optB88-vdW//rev-vdW-DF2 run on the reaction Mo((CH3)3CN)* → Mo(CH3C(CH2)(CH3)N)* + H* on Mo(111) (remark: this method puts whole depositions too far uphill) finished: reaction energy at infinite separation of the adsorbed species = -0.02 eV
PBEsol run on cubic zinc-blende GaN with 8.33% of the cations substituted by Dy, relaxed lattice parameters and positions (zero stress), one Ga₄₄Dy₄N₄₈ SQS, no configurational averaging (remark: not checked against measurements) finished: unit-cell edge length a = 4.558 Å
ωB97X-D3(BJ) run on gaseous SiH2(NMe2)⁺, singlet, cation of: (dimethylamido)dihydridosilicon finished: vibrational zero-point energy = 2.747 eV
HSE06 (relaxed in HSE06) run on O_i in amorphous InGaZnO₄, site with a peroxide configuration at q = 0, O–Ga = 1.91 Å and O–In = 2.63 Å on one O, O–In = 2.17 and 2.24 Å on the other, E_F at the CBM, referenced to ½O₂ (remark: a learned potential made the glass; not checked against measurements, and a related check on crystals missed; one site in one model) finished: defect formation energy, q = 0 = 0.71 eV
binary-encounter-Bethe (BEB) theory on Hartree-Fock orbitals with an ωB97M-V threshold run on gaseous PH2(OtBu), name: (tert-butoxy)phosphine (remark: not checked against measurements) finished: 70 eV total electron ionisation (EI) cross-section = 15.5 Å², 100 eV total electron ionisation (EI) cross-section = 15.2 Å², 200 eV total electron ionisation (EI) cross-section = 12.1 Å², 500 eV total electron ionisation (EI) cross-section = 7.10 Å², 1000 eV total electron ionisation (EI) cross-section = 4.31 Å²
LDA run on wz-GaN with a cation-site Dy concentration of 16.7%, relaxed lattice parameters and positions (zero stress), one Ga₄₀Dy₈N₄₈ SQS, no configurational averaging (remark: the same calculation in r2SCAN+rVV10 missed its lab check) finished: ε_∞ perpendicular to c = 6.16, high-frequency dielectric constant parallel to the c axis = 6.28
ωB97M-V/C-PCM//B3LYP-D4 run on SiF₃-OAs(OH)₂ + H₃PO₄ reaction (aqueous, Si-O cleavage, As-doped oxide cluster model), with 3 extra explicit water molecules and 1 M etchant, via an associative route (remark: this method missed its lab check) finished: ΔG of the reactant complex vs. separated reactants (25 °C) = 16.1 kJ mol⁻¹, ΔG‡(TS1) vs. separated reactants (Si–O formation, 25 °C) = 24.6 kJ mol⁻¹, relative free energy ΔG of the adduct IM1 at 25 °C (separated reactants taken as zero) = 16.7 kJ mol⁻¹, Gibbs energy at 25 °C of the second transition state, where the silicon–oxygen bond forms, referenced to infinitely separated reactants = 37.0 kJ mol⁻¹, Gibbs free energy change from the separated reactants to the second intermediate, an adduct, at 25 °C = 27.3 kJ mol⁻¹, Int3 adduct free energy vs. free reactants (25 °C) = 29.7 kJ mol⁻¹
r²SCAN with semicore states run on amorphous Ga2O3, Ga atom (bonded to 4 O at 1.82 to 1.86 Å), defect-free, quenched sample 4 (remark: such values missed their lab check; a learned potential made the glass) finished: ⁷¹Ga quadrupole coupling C_Q (eQV_zz/h) = -7.0 MHz
r²SCAN with semicore states run on amorphous In-Zn mixed oxide with a molar In-to-Zn ratio of 1:3, Zn atom (bonded to 5 O at 1.99 to 2.16 Å), quenched, defect-free, sample ID 4 (remark: such values missed their lab check; a learned potential made the glass; the sign means little, as η is near 1) finished: QCC C_Q for Zn-67 = 16.2 MHz
ωB97M-V/SMD//B3LYP-D4 run on the aqueous cleavage of the Si-N bond of Si(NH2)3-NHSi(OH)3 (a cluster model of silicon nitride) by H3PO4, 3 further explicit waters, etchant at 1 mol/L, associative path (remark: this method missed its lab check) finished: ΔG of the reactant complex vs. separated reactants (25 °C) = -20.8 kJ mol⁻¹, Gibbs free energy difference ΔG at 25 °C of transition state 1 (Si-O formation accompanied by H transfer) with respect to the sum of the isolated reactants = 3.1 kJ mol⁻¹, relative free energy ΔG of the adduct IM1 at 25 °C (separated reactants taken as zero) = -81.6 kJ mol⁻¹, G(TS2) − G(separated reactants) for H transfer at 25 °C = -25.3 kJ mol⁻¹, Gibbs free energy change from the separated reactants to the second intermediate, an adduct, at 25 °C = -43.3 kJ mol⁻¹, Int3 adduct free energy vs. free reactants (25 °C) = -53.3 kJ mol⁻¹
rev-vdW-DF2//r²SCAN+rVV10 run on iPrOH adsorbed on amorphous SiO2 with 2.1 OSiMe3 and 2.1 OH per nm², not dissociated, surface concentration 0.69E14 cm-2 (remark: not checked against measurements; distant slab atoms move, so it may depend on the cell's size; one small patch, and a learned potential made the glass; the surface is metastable, as it has a lower form) finished: energy of adsorption, negative when adsorption is favorable = -0.76 eV
ωB97M-V//r²SCAN+rVV10 run on amorphous Si3N4 with 4.3 NH2 and 4.3 NH per nm², reaction N-H* + SiMe3(NMe2) → N-SiMe3* + HNMe2 (SiMe3(NMe2) = (dimethylamino)trimethylsilane), 1.16 nm² cell (remark: not checked against measurements; its edge-sharing tetrahedra may be unusually reactive; one patch of a glass that a learned potential made; the slab has a lower form) finished: reaction energy from the separated reactants to the adsorbed products = -0.99 eV, reaction energy including product desorption, relative to the separated reactants = -0.44 eV, energy cost of desorbing the volatile by-product = 0.55 eV
r²SCAN+rVV10 run on rutile TiO₂ with 2 Ti replaced by P and 2 O by N in a supercell of 8 formula units, lowest in energy of the arrangements tried, relaxed to σ_ij = 0, C2 space group, indexed on the ideal rutile cell with a ≤ b (remark: not checked against measurements; the rutile cell is partly reconstructed; undoped rutile TiO2 comes out much too soft; includes local shifts around the defects) finished: mean Ti polar displacement along the a axis = 0.118 Å, mean polar off-centring of titanium along the b axis = 0.118 Å, average polar shift of Ti in the c direction = 0.000 Å
transition-state theory on PBEsol run on one adsorbed Rh atom at a B-type step (triangular microfacet) of Rh(111) with an alternating Rh–Ag step edge (remark: the same calculation in r2SCAN+rVV10 missed its lab check on barriers; the adatom is metastable, as it's lower once it enters or rearranges the surface; the added element's arrangement is assumed) finished: intralayer hop rate per path on the terrace, 25 °C = 1.7e+08 s⁻¹, intralayer hop rate per path on the terrace, 100 °C = 1.1e+09 s⁻¹, intralayer hop rate per path on the terrace, 250 °C = 9.8e+09 s⁻¹, intralayer hop rate per path on the terrace, 400 °C = 3.2e+10 s⁻¹
r²SCAN+rVV10 run on 3-atom Al cluster on the hydroxylated α-Al₂O₃(0001) surface (bridging OH density 15.3 nm⁻²), most stable structure located, not reacted with the substrate (remark: this method missed its lab check; may include a change of the surface itself; rests on an intact structure that is metastable against reacting with the surface) finished: binding energy per atom relative to isolated adatoms (positive = bound) = 0.87 eV, binding energy of one atom to the rest of the adsorbed cluster, relative to an isolated adatom (positive if bound) = 2.02 eV, energy per atom relative to the bulk metal = 1.55 eV, mean adsorption energy per atom relative to free atoms (positive = exothermic) = 2.19 eV
harmonic transition-state theory on r²SCAN+rVV10//rev-vdW-DF2 run on the reaction SiCl3I* → SiCl2I* + Cl* on Si-terminated NiSi2(111) (remark: the same calculation in rev-vdW-DF2 missed its lab check on barriers) finished: log10(k_f/s⁻¹) at 200 °C = 0.6, log10(k_f/s⁻¹) at 300 °C = 2.9, log10(k_f/s⁻¹) at 400 °C = 4.5, log10 k_b (s⁻¹ per site, unit coverages) at 300 °C = -8.0, log10 of the reactive sticking probability at 300 °C = -9.8